[DFT-r2SCAN] LaCuIn in P-62m, (10-10) surface, 12.9 Å film: mean nearest-neighbour (NN) spacing = 2.895 angstrom, z_max − z_min of the slab's atomic positions = 11.68 angstrom, smallest interatomic separation = 2.781 angstrom
[DFT-r2SCAN] orthorhombic Co₂Sc₇Se₂(010) surface in Imm2, 6.9 Å thick layer: mean nearest-neighbour (NN) spacing = 2.532 angstrom, z_max − z_min of the slab's atomic positions = 5.416 angstrom, smallest interatomic separation = 2.383 angstrom
[DFT-r2SCAN] orthorhombic Mo₄WNb₂(100) surface in Fmm2, 7.9 Å thick layer: mean nearest-neighbour (NN) spacing = 2.560 angstrom, z_max − z_min of the slab's atomic positions = 6.325 angstrom, smallest interatomic separation = 2.413 angstrom
[DFT-PBEsol] tetragonal FeMnTi₂(110) surface in P4/mmm, 4.1 Å thick layer: mean nearest-neighbour (NN) spacing = 2.384 angstrom, z_max − z_min of the slab's atomic positions = 2.223 angstrom, smallest interatomic separation = 2.375 angstrom
[DFT-r2SCAN] triclinic GaAg₂PdF₆(110) surface in P1̄, 6.5 Å thick layer: mean nearest-neighbour (NN) spacing = 2.001 angstrom, z_max − z_min of the slab's atomic positions = 5.692 angstrom, smallest interatomic separation = 1.826 angstrom
[DFT-r2SCAN] cubic Se(111) surface in Pm3̄m, 12.9 Å thick layer: mean nearest-neighbour (NN) spacing = 2.713 angstrom, z_max − z_min of the slab's atomic positions = 10.90 angstrom, smallest interatomic separation = 2.674 angstrom
[DFT-r2SCAN] CaYIr2Ga in Imm2, (100) surface, 10.1 Å film: mean nearest-neighbour (NN) spacing = 2.639 angstrom, z_max − z_min of the slab's atomic positions = 8.527 angstrom, smallest interatomic separation = 2.459 angstrom
[DFT-r2SCAN] MgRuNiAl in F-43m, (110) surface, 12.6 Å film: mean nearest-neighbour (NN) spacing = 2.528 angstrom, z_max − z_min of the slab's atomic positions = 11.15 angstrom, smallest interatomic separation = 2.464 angstrom